Computed values

Cl4 I2 Rb2 Te1 (space group I4/m, No. 87) by HSE → calculated band gap 2.4 eV
Ba2NbO2F4 (space group I4/mmm) by r²SCAN+rVV10, for the best-conducting or the mean polarisation → energy of the lowest-lying plasmon mode for the most conducting or the mean polarization 1.70 eV
Cs2ThO3 (space group C2/m) by r²SCAN → E_form -2.7 eV/atom
Ca3PN (space group R-3c) by r²SCAN+rVV10 → static relative permittivity 28
cadmium indium sulfide (space group I4̄, No. 82) by PET-OMAD → (∂P/∂T)_V at 300 K (MLIP) 0.61 MPa/K
HfOCl2 (space group Immm) by r²SCAN → high-frequency dielectric constant 3.68
Ni1 Ra1 S2 (space group Cmcm, No. 63) by r²SCAN+rVV10 → mean atomic volume 25 Å^3/atom
Cd1 F6 Mg2 (space group P3̄1m, No. 162) by HSE → calculated minimum direct band gap 7.68 eV